* Bi12CoTa3O28 in P1: DFT (r2SCAN) formation enthalpy -1.70 eV atom⁻¹